DFT results

formula & space group & case & functional & remark & result \\
\hline
bare 4H-polytype SiC(112̄0) & - & C atom (in C2H6ClSi; bonded to 3 H and Si; one of 2 alike) of reacted SiMe3Cl (split into C2H6ClSi (on C and Si) and CH3 (on Si)), at a coverage of 0.93/nm² & HSE06 ΔSCF on r²SCAN+rVV10 geometries & its lab check passed, but had no case like this; other products may be lower & BE(C 1s) relative to E_vac of the surface prior to adsorption (single-line experimental calibration) 289.98 eV; XPS chemical shift of C 1s from the substrate component 2.09 eV \\
α-quartz SiO₂ & P3₂21 & substitutional Cd on the Si site (CdSi), spin-2 center in the +2 charge state, symmetry close to C2 & DD-PBE0 on HSE06 geometries & a lower, rearranged state exists; the ground state is unsure & total spin population on the Cd atoms 0.00 electrons; total spin population on the O atoms 4.05 electrons; total spin population on the Si atoms -0.05 electrons \\
Rh(EtCp)(cyclo[CH₂CH₂CHCHCH₂CHCHCH]) adsorbed on Rh(100) & - & - & RPBE//rev-vdW-DF2 & the same calculation in rev-vdW-DF2 missed its lab check; a bond is so stretched that an adsorbate may be little more than its pieces & formation energy w.r.t. Rh(s) + CH₄(g) + H₂(g) 17.11 eV \\
the gas-phase protolysis MoOCl3 + H2O2 → MoO(OOH)Cl2 + HCl & - & - & ωB97X-D3(BJ) & - & reaction entropy ΔS_r (298 K, 1 bar) -33.7 J/(mol K); ZPE contribution to the enthalpy of reaction -7.0 kJ mol⁻¹ \\
initially bare Nb(110), after adsorbing 13.0 H per nm² & - & reaction 1/2 H2(g) → H(surface), 0.92 nm² cell & RPBE//r²SCAN+rVV10 & r2SCAN+rVV10 missed its lab check & average reaction energy from zero to this coverage -0.80 eV; ΔE_r averaged over the coverage interval starting at 9.8 nm⁻² and ending at this coverage -0.74 eV \\
pristine Mo(110) & - & band of the skeletal bend at CH bonded to two C and Co (mixed with the antisymmetric Co-C stretch of CH bonded to two C and Co; 2 modes per cell) at the reacting site after the step CoCp(CO)2 → Co(C5H5)(CO)* + CO*, 1.1 nm² per periodic cell & r²SCAN+rVV10 & the product may have lower forms & share of the assigned vibration in the band 70 % \\
melt-quenched amorphous InGaZnO₄ (quench rate 3 K/ps) & - & Zn atom (with a share of the trapped electrons; neighbours O at 2.00, 2.05 and 2.08 Å; nearest metal Ga at 2.42 Å; 2.46 Å from the defect) at interstitial H (charge -1; as a hydroxyl; nearest metals Zn at 2.5 Å, In at 2.6 Å, In at 2.7 Å, In at 2.7 Å and In at 2.7 Å) & r2SCAN & not checked against measurements; a learned potential made the glass; metals trap two of the electrons, and in HSE06 such forms are almost never as stable as charge +1; includes a lasting rearrangement of the glass; without the cell's charged background, about 0.2 eV higher per unit of positive charge; with the core hole its sign may differ & initial-state Zn 1s core-level binding energy shift relative to the Zn average in the defect-free film 0.51 eV; defect-induced initial-state shift in the Zn 1s binding energy of the same atom 0.63 eV \\
monoclinic HfO2 & P21/c & C on O's site next to Zr on Hf's site, charge +1, spin 1/2, on the O site with 3 Hf at a mean 2.08 Å, about C1 symmetry, nucleus: C with 1 O at 1.45 Å, 1 Zr at 2.14 Å and 1 Hf at 2.21 Å, part of the defect and with the most spin & HSE06 & - & isotropic HFCC for ¹³C 92.7 MHz; axial component b of the carbon-13 hyperfine tensor (A∥ = a + 2b) 63.4 MHz; integrated spin magnetization in the atom's Voronoi volume 0.715 electrons; PAW-sphere s spin population of the atom 0.025 electrons; atomic p spin population ρ_p (PAW sphere) 0.345 electrons \\
Hf₀.₅Zr₀.₅O₂ in the tetragonal P42/nmc phase with 6.25% magnesium and 12.5% tantalum substitution on the cation sublattice & - & fully relaxed, single Hf₁₃Zr₁₃Ta₄Mg₂O₆₄ SQS & r²SCAN+rVV10 & this method missed its lab check; the tetragonal cell is distorted, and is tetragonal only on average & direction-averaged clamped-strain static permittivity 44.4; lowest principal clamped static permittivity ε^S 19.2; intermediate principal low-frequency dielectric constant at constant strain, ionic plus electronic 47.3; highest principal static relative permittivity at constant strain 66.8 \\
clean nickel (111) surface & - & ordered monolayer of the amine C12H27N (R-NH2 → RNH2*, R = dodecyl), areal density 5.5 nm⁻², 2-molecule supercell & optB88-vdW on rev-vdW-DF2 geometries & not checked against measurements; noisy by about 0.05 eV & work function of the bare surface 5.39 eV \\
Pt_5 on clean RuO₂(110) & - & lowest-energy 2D structure, lying flat & PBEsol & the slab's magnetism may be an artefact & shortest Pt-Pt internuclear distance in the cluster 2.44 Å; shortest distance to a surface O atom 2.04 Å; net atomic charge summed over the cluster, Bader method 0.70 e; sum of the Hirshfeld spin moments of the cluster atoms 0.0 μB; adhesion energy from a single-point free-cluster reference at the supported geometry (positive if bound) 8.41 eV \\
N substituting for O, with H added, near the a-HfO₂/a-InGa₃Zn₂O₈ interface & - & depth in a-InGa₃Zn₂O₈ = 0.6 Å, relative to interface 1 & HSE06 & one site in one model; the passivant doesn't stay bonded at the defect; this method missed its lab check & isotropic 14N hyperfine splitting constant of the atom bearing the most spin density, in the +3 charge state 34.3 MHz \\